First-principles data

1. Sc5GeS4 (space group No. 87): DFT (r2SCAN) net magnetization 0.00 μB/atom
2. Ba2Pd3O8 (space group No. 166): hybrid DFT (HSE06) calculated direct band gap 2.04 eV, calculated energy gap including spin-orbit interaction 1.92 eV
3. La5Bi2O6 (space group I4/mmm): DFT (r2SCAN) shear modulus G 26 GPa, elastic modulus (E) 68 GPa
4. Y4Sb3Te5 (space group Pmm2): r2SCAN+rVV10 average volume per atom 28.2 Å³/atom